Simulation summary

DFT-LDA predicts that IrAuF6 (R-3) (remark: doubtful) has a formation energy per atom of -1.40 eV/atom.
DFT (PBEsol) predicts that InCuMg2Se4 (P1, No. 1) (P1-ordered, unlike-pair fraction 50%) has a formation energy per atom of -0.77 eV/atom.
DFT (r2SCAN) predicts that Bi6Y5La (C2/m, No. 12) has a formation energy per atom of -1.17 eV/atom.
DFT (PBEsol) gives YLu2Cu3 (P4/mmm) a formation energy per atom of -0.25 eV/atom.
RPA@r2SCAN gives AgW2Ta (Fm-3m, No. 225) a formation energy per atom of 0.68 eV/atom.
mBEEF predicts that beta-CuCNS (R3m, No. 160) has a formation energy per atom of 0.10 eV/atom.
DFT (PBEsol) predicts that Hg2TlNaSb2 (P-3m1, No. 164) has a formation energy per atom of -0.11 eV/atom.
SevenNet-l3i5 (machine-learned potential) gives CdMg2GeO4 (Cm, No. 8) (remark: doubtful: it includes the strain energy of another functional's geometry) a formation energy per atom of -1.57 eV/atom.
DFT (PBEsol) gives ordered Zr0.375Hf0.625Si (Pm, No. 6) a formation energy per atom of -0.95 eV/atom.
BLYP predicts that GaAu3Mg4 (R-3m, No. 166) has a formation energy per atom of -0.57 eV/atom.
RPA@PBEsol gives Ni3FeCo2 (P4/mmm, No. 123) (remark: doubtful: it includes the strain energy of another functional's geometry) a formation energy per atom of -0.02 eV/atom.
DFT (PBEsol) gives Pd2RhY2LaGe3 (Amm2, No. 38) a formation energy per atom of -0.94 eV/atom.